DFT results

When Sn2Sr [P63mc, #186] is calculated with DFT-r2SCAN, the ρλ along the worst axis is 254 ×10⁻¹⁶ Ω m².

When YCu2As2O4Te2 [C2/m] is calculated with DFT-r2SCAN, the average QTAIM atomic volume of Y is 12.4 Å³, the average QTAIM atomic volume of Cu is 14.2 Å³, the average QTAIM atomic volume of As is 17.4 Å³, the average QTAIM atomic volume of O is 14.2 Å³ and the average QTAIM atomic volume of Te is 32.5 Å³.

We ran DFT-r2SCAN on BaYPdS3 [Cmcm] and found that its Pd–S nearest-neighbor distance is 2.39 Å, its Y–S nearest-neighbor distance is 2.76 Å and its Ba–S nearest-neighbor distance is 3.14 Å.

We ran DFT-r2SCAN on Al2MgY2 [Cmmm, #65] and found that its width of the hyperbolic frequency range is 0.00 eV and its average interband ε₂ between 800 and 2500 nm is 23.

When AgGaSr4 [P4/mmm, #123] is calculated with DFT-r2SCAN, the atomic volume is 37.7 Å3/atom.

We ran r2SCAN shifted to the HSE06 gap on F6PdTl3 [I4/m, #87] and found that its refractive index at 589 nm (E ⊥ c) is 2.27 and its nc(589 nm) is 2.48.

We ran r2SCAN+rVV10 on CsCuS4 [P212121, #19] and found that its a-axis electron effective mass is 0.73 mₑ and its electron effective mass along b is 23 mₑ.

When BaBiC2O6 [C2/c, #15] is calculated with DFT-r2SCAN, the density of electronic states at εF is 0.019 per eV per atom.

When KNbO7Se2 [Cmc21, #36] is calculated with r2SCAN+rVV10, the formation energy per atom is -1.75 eV/atom.

We ran DFT-r2SCAN on Hf5Si4 [P41212, #92] and found that its nearest-neighbour spacing d(Si–Si) is 2.49 Å and its Hf–Si nearest-neighbor distance is 2.60 Å.

When NiAuF6 [C2/c] is calculated with r2SCAN+U, the avg. Bader charge (Ni) is 1.57 e, the avg. Bader charge (Au) is 1.91 e and the avg. Bader charge (F) is -0.58 e.

We ran r2SCAN+rVV10 on ScIBr [P21/m] and found that its in-plane electron effective mass is 1.6 mₑ, its electron density-of-states effective mass is 6.9 mₑ, its CB effective density of states at 300 K is 4.5e+20 cm^-3, its energy of the next same-spin conduction band above the lowest conduction band is 0.06 eV, its hole effective mass mp* is 1.7 mₑ and its in-plane effective mass of holes is 1.1 mₑ.

We ran r2SCAN+rVV10 shifted to the HSE06 gap on C34H32N2O4 [P-1, #2] and found that its calculated absorption onset energy minus bandgap is 0.00 eV, its photon energy hν at the 10 per micron onset of direct absorption is 2.58 eV, its direct optical absorption coefficient α at λ = 589 nm is 0.00 per μm and its theoretical maximum power conversion efficiency of a 0.5 μm thick solar cell from direct absorption is 10.3 %.

We ran DFT-r2SCAN on Bi2O8Pd3Rh [P-1, #2] and found that its elastic modulus c24 is 8.6 GPa, its elastic modulus c25 is 2.4 GPa, its elastic modulus c26 is -1.4 GPa, its elastic modulus c34 is 33.6 GPa, its elastic modulus c35 is -5.5 GPa and its elastic modulus c36 is -2.9 GPa.

We ran DFT-r2SCAN on AgPd3Zn4 [Pmmm, #47] and found that its ε′(633 nm) is -11 and its imaginary part of the dielectric constant at a wavelength of 633 nm is 5.9.

We ran DFT-r2SCAN on Al3Ca2InIr2 [Cm, #8] and found that its Drude plasma frequency is 4.42 eV, its rms band velocity at the Fermi level is 5.81 ×10⁵ m/s, its figure of merit ρ0λ is 15.5 ×10⁻¹⁶ Ω m², its plasma frequency along the direction where it is lowest is 2.47 eV, its largest principal plasma frequency is 5.18 eV and its resistivity scaling figure of merit ρλ for the best axis is 11.7 ×10⁻¹⁶ Ω m².

When AuGaSr [Imm2, #44] is calculated with DFT-r2SCAN, the density of electronic states at εF is 0.49 per eV per atom.

We ran DFT-r2SCAN on CaMg3Zn3 [P63/m, #176] and found that its interband part of Im ε(ω) at a photon energy of 3 eV is 6.8 and its interband part of Im ε(ω) at a photon energy of 5 eV is 2.2.

We ran DFT-r2SCAN on Pd2Pt3 [I4/mmm, #139] (remark: metallic, and in good metals electrons carry most of the heat) and found that its B/G ratio is 3.66, its longitudinal acoustic velocity is 4.23 km s⁻¹, its transverse speed of sound is 1.89 km s⁻¹, its mean sound speed is 2.14 km s⁻¹, its characteristic Debye temperature Θ is 257 K and its amorphous limit of the lattice thermal conductivity is 0.73 W m-1 K-1.

We ran DFT-r2SCAN on HO6OsPb2 [Cm, #8] and found that its hole eff. mass (9° from bc-plane normal) is 1.1 mₑ, its hole effective mass along b is 2.2 mₑ and its mh at 9° to [001] is 17 mₑ.

We ran r2SCAN+U on Ag3NpF8 [I4/mmm] and found that its formation energy per atom is -2.38 eV/atom.

We ran DFT-r2SCAN on Ca2P6Rh6Sr [Immm, #71] and found that its interband part of Im ε(ω) at a photon energy of 0.5 eV is 71, its interband part of Im ε(ω) at a photon energy of 0.75 eV is 40, its interband part of Im ε(ω) at a photon energy of 1 eV is 26, its interband part of Im ε(ω) at a photon energy of 1.25 eV is 20, its interband part of Im ε(ω) at a photon energy of 1.5 eV is 16 and its interband part of Im ε(ω) at a photon energy of 2 eV is 13.

When NiPtF6 [R-3] is calculated with r2SCAN+U, the electron density-of-states effective mass is 10 mₑ, the CB effective density of states at 300 K is 8.4e+20 cm^-3, the energy of the next same-spin conduction band above the lowest conduction band is 0.03 eV, the energy separation to the opposite-spin conduction band minimum is 0.01 eV, the hole effective mass mp* is 4.2 mₑ and the density of states effective mass of holes is 6.4 mₑ.

When Ca5Hg3 [I4/mcm, #140] is calculated with DFT-r2SCAN, the unscreened Drude ħω_p is 2.98 eV, the smallest eigenvalue of the unscreened plasma frequency tensor is 2.79 eV, the ħω of the lowest plasmon is 3.93 eV, the transparency window width above the plasmon energy is 0.00 eV, the −ε1/ε2 at 633 nm is 1.1 and the absorptance averaged over the solar spectrum in the opaque limit is 27 %.

When Li4Sn4Th3 [Immm, #71] is calculated with DFT-r2SCAN, the nearest-neighbour spacing d(Li–Li) is 2.68 Å, the Li–Sn nearest-neighbor distance is 2.75 Å, the Th–Sn nearest-neighbor distance is 3.20 Å and the Li–Th nearest-neighbor distance is 3.35 Å.

We ran DFT-r2SCAN on BiSbTi [Ima2, #46] and found that its calculated band gap Eg is 0.00 eV.

We ran DFT-r2SCAN on CV2Zn [R3m, #160] and found that its interband part of Im ε(ω) at a photon energy of 3 eV is 14 and its interband part of Im ε(ω) at a photon energy of 5 eV is 9.9.

We ran DFT-r2SCAN on MgSrZn2 [Pnma, #62] and found that its L* value is 87, its redness (a*) is 0.00, its CIE b* is 8 and its metric chroma C*ab is 8.

When CaPbI4 [C2/m] is calculated with r2SCAN+rVV10, the avg. Bader charge (Ca) is 1.52 e, the avg. Bader charge (Pb) is 1.00 e and the avg. Bader charge (I) is -0.63 e.

We ran r2SCAN+rVV10 on Cs3AsO3 [P213] and found that its formation energy per atom is -1.75 eV/atom.

We ran DFT-r2SCAN on CoCuLaY [Amm2, #38] and found that its reflectance at 450 nm is 49 %, its reflectance at 550 nm is 55 %, its reflectance at 633 nm is 56 % and its reflectance at 650 nm is 56 %.

We ran DFT-r2SCAN on As2Ca2Co2N [C2/m, #12] and found that its Co–N nearest-neighbor distance is 1.78 Å, its Co–As nearest-neighbor distance is 2.35 Å and its Ca–N nearest-neighbor distance is 2.56 Å.